Crystal, Symmetry, Functional, Remark, Relative energy vs. Pmm2 ordering [meV/atom]
orthorhombic Y2ScGaN4, #47, MACE-MPA-0 (machine-learned potential), -, 54.84
Mg2HgZnSeTe3, Pm, vdW-DF-C09, doubtful: it includes the strain energy of another functional's geometry, -20.43